Computed values

gaseous TiF3(NMe2)⁺ (doublet, cation of: (dimethylamido)trifluorotitanium) was studied in ωB97X-D3(BJ), where its centre-to-ligand Ti–F distance equals 1.719 Å, its distance between Ti and N equals 2.044 Å, its minimum bond angle θ(F–Ti–F) equals 113 deg, its largest F–Ti–F bond angle equals 115 deg, its F-Ti-N bond angle (min.) equals 103 deg and its widest F–Ti–N angle equals 105 deg.
gaseous TiF3⁺ (singlet, cation of: titanium trifluoride) was studied in ωB97X-D3(BJ), where its centre-to-ligand Ti–F distance equals 1.690 Å, its minimum bond angle θ(F–Ti–F) equals 113 deg and its largest F–Ti–F bond angle equals 114 deg.
the post-abstraction complex for TiF$_{4}$ + SiH$_{3}$ → TiF$_{3}$ + SiH$_{3}$F (gas phase) (2S+1 = 2) was studied in ωB97X-D3(BJ), where its d(Ti–F) for the bond broken by the reaction equals 2.12 Å, its Ti-F Mayer bond order (bond broken by the reaction) equals 0.23, its Si-F bond distance (bond that forms during the reaction) equals 1.68 Å and its Mayer bond order of the new Si–F bond made by the reaction equals 0.77.
an intermediate of the gas-phase ligand exchange TiF4 + Al(CH3)2Cl → TiClF3 + Al(CH3)2F (singlet, with both the old and the new bonds) was studied in ωB97X-D3(BJ), where its d(Ti–F) for the bond broken by the reaction equals 2.03 Å, its Ti-F Mayer bond order (bond broken by the reaction) equals 0.39, its d(Al–Cl) for the bond broken by the reaction equals 2.34 Å, its Al-Cl Mayer bond order (bond broken by the reaction) equals 0.52, its Ti-Cl bond distance (bond that forms during the reaction) equals 2.38 Å and its Mayer bond order of the new Ti–Cl bond made by the reaction equals 0.70.